Simulation summary

At the HSE06 on r2SCAN geometries level, interstitial Li at the (3,1) single Shockley stacking fault on the (0001) plane of silicon carbide (SiC) (space group #186) (polytype 4H, Zhdanov numbers along the outward normal of the Si face, net charge +1) (remark: not checked against measurements) shows a segregation energy (on the lowest site near the fault's middle, negative if bound, from the side of the polar fault on which the guest's energy is lower) of 0.010 eV.
At the r2SCAN meta-GGA level, Ag on Ti's site at the top of the slip by 1/3[-12-10] on (10-10) in Ti (space group P63/mmc) (remark: not checked against measurements; this method probably overstates the magnetism) shows a segregation energy (on the site nearest the fault plane, negative if bound) of -0.080 eV and a segregation energy (on the lowest site near the fault, negative if bound) of -0.243 eV.